Relaxed structures from a DFT study of Ruddlesden-Popper Sr4Zr3O10; (001) film at +2% biaxial strain

They can include metastable forms, forms that only their symmetry keeps from distorting, and reference structures, such as a clean host or a free molecule. Many lattices were held, and may come from another functional. Learned potentials proposed many of the starting structures, and made any amorphous part.

A crystal, started in the Ruddlesden–Popper n = 3 structure (Sr4Zr3O10), loosely relaxed in PBEsol while clamped as a (001) film:
{"group": "Pc", "cell": {"a": 14.522, "b": 5.915, "c": 5.915, "beta": 101.65}, "sites": [["O", "2a", 0.0233, 0.0281, 0.7864], ["O", "2a", 0.142, 0.3289, 0.554], ["O", "2a", 0.2626, 0.0146, 0.3668], ["O", "2a", 0.3058, 0.4789, 0.9253], ["O", "2a", 0.4259, 0.1768, 0.6835], ["O", "2a", 0.5741, 0.3227, 0.2598], ["O", "2a", 0.6952, 0.0291, 0.6259], ["O", "2a", 0.7385, 0.4741, 0.0908], ["O", "2a", 0.8587, 0.1702, 0.4468], ["O", "2a", 0.9776, 0.4705, 0.205], ["Sr", "2a", 0.1399, 0.2456, 0.0873], ["Sr", "2a", 0.4102, 0.2358, 0.238], ["Sr", "2a", 0.5889, 0.264, 0.8258], ["Sr", "2a", 0.8596, 0.256, 0.8967], ["Zr", "2a", 0.0002, 0.2497, 0.4942], ["Zr", "2a", 0.2855, 0.2515, 0.654], ["Zr", "2a", 0.7148, 0.2481, 0.3591]]}

A crystal, started in the Ruddlesden–Popper n = 3 structure (Sr4Zr3O10), loosely relaxed in PBEsol while clamped as a (001) film:
{"group": "P2_1", "cell": {"a": 5.915, "b": 5.915, "c": 14.518, "beta": 101.64}, "sites": [["O", "2a", 0.0066, 0.433, 0.5739], ["O", "2a", 0.0203, 0.2208, 0.9784], ["O", "2a", 0.1081, 0.7322, 0.2587], ["O", "2a", 0.1634, 0.2343, 0.2986], ["O", "2a", 0.167, 0.5793, 0.8585], ["O", "2a", 0.331, 0.7678, 0.6901], ["O", "2a", 0.3486, 0.4217, 0.1416], ["O", "2a", 0.3889, 0.2704, 0.7316], ["O", "2a", 0.4247, 0.5667, 0.4266], ["O", "2a", 0.4797, 0.7827, 0.0243], ["Sr", "2a", 0.0211, 0.016, 0.5898], ["Sr", "2a", 0.2068, 0.0067, 0.8598], ["Sr", "2a", 0.2848, 0.9957, 0.1408], ["Sr", "2a", 0.4364, 0.9825, 0.4099], ["Zr", "2a", 0.1157, 0.5039, 0.7142], ["Zr", "2a", 0.2528, 0.5012, 0.0001], ["Zr", "2a", 0.3886, 0.4972, 0.2853]]}

A crystal, started in the Ruddlesden–Popper n = 3 structure (Sr4Zr3O10), relaxed in PBEsol while clamped as a (001) film:
{"group": "P2_1/c", "cell": {"a": 14.539, "b": 5.915, "c": 5.915, "beta": 101.28}, "sites": [["O", "4e", 0.0748, 0.0725, 0.8182], ["O", "4e", 0.1955, 0.7228, 0.0756], ["O", "4e", 0.2385, 0.2243, 0.1507], ["O", "4e", 0.3587, 0.58, 0.4124], ["O", "4e", 0.4767, 0.2214, 0.268], ["Sr", "4e", 0.0901, 0.0148, 0.2732], ["Sr", "4e", 0.3599, 0.0062, 0.4618], ["Zr", "2b", 0.5, 0, 0], ["Zr", "4e", 0.2153, 0.5022, 0.3604]]}

A crystal, started in the Ruddlesden–Popper n = 3 structure (Sr4Zr3O10), relaxed in r2SCAN+rVV10 while clamped as a (001) film:
{"group": "P2_1/c", "cell": {"a": 14.599, "b": 5.924, "c": 5.924, "beta": 101.34}, "sites": [["O", "4e", 0.0748, 0.0694, 0.8121], ["O", "4e", 0.1966, 0.7253, 0.078], ["O", "4e", 0.238, 0.2262, 0.1475], ["O", "4e", 0.3588, 0.5777, 0.4138], ["O", "4e", 0.4774, 0.2214, 0.2681], ["Sr", "4e", 0.0901, 0.0141, 0.2775], ["Sr", "4e", 0.3598, 0.0053, 0.4591], ["Zr", "2b", 0.5, 0, 0], ["Zr", "4e", 0.2155, 0.5022, 0.361]]}

A crystal, started in the Ruddlesden–Popper n = 3 structure (Sr4Zr3O10), relaxed in LDA while clamped as a (001) film:
{"group": "P2_1/c", "cell": {"a": 14.403, "b": 5.864, "c": 5.864, "beta": 101.25}, "sites": [["O", "4e", 0.0745, 0.0747, 0.8207], ["O", "4e", 0.1948, 0.7215, 0.0744], ["O", "4e", 0.2394, 0.223, 0.1528], ["O", "4e", 0.3587, 0.5833, 0.4108], ["O", "4e", 0.4758, 0.2202, 0.2688], ["Sr", "4e", 0.0899, 0.0142, 0.2724], ["Sr", "4e", 0.3597, 0.0068, 0.4642], ["Zr", "2b", 0.5, 0, 0], ["Zr", "4e", 0.2153, 0.5022, 0.3612]]}
